Simulation summary

TiV4Cr [C2/m] by HSE06 hybrid DFT → near-Fermi-level density of states (DOS, window half-width ≈ 0.2 eV) 1.080 states/eV per atom
MnNi5 [P-62m] by PET-OMat-S (machine-learned potential) → VRH shear modulus G 76.04 GPa, VRH-averaged elastic modulus E 184.6 GPa, c11 223.7 GPa, c12 75.45 GPa, c13 28.71 GPa, c33 255.0 GPa
CoFe3Mn [Imm2, No. 44] by DFT (PBEsol) (remark: doubtful) → net magnetization 0.1 Bohr magnetons per atom
Ga5InAs6 [P-4m2, No. 115], neutral missing gallium atom (v_Ga) (site 2 of 3), 24-atom cell by HSE06 hybrid DFT → calculated maximum bandgap in the neighbourhood of the Fermi energy 0.743 eV, calculated gap between the highest occupied and lowest unoccupied levels 0.000 eV
Rb2NiSb2 [Cmcm], (100) surface, 7.3 Å film by r2SCAN meta-GGA → E_vac − E_CBM 1.6 eV
ZnHg3CdTe5 [R3m, No. 160] by r2SCAN meta-GGA → E_form -0.3 eV/atom
HfTiAg2 [P4mm], (110) surface, 7.1 Å film by mTASK → WF 3.8 eV
(100)-oriented CdBe4Te5 surface [I-4m2, No. 119], 6.1 Å film by r2SCAN meta-GGA → γ_surf 0.4 J/m²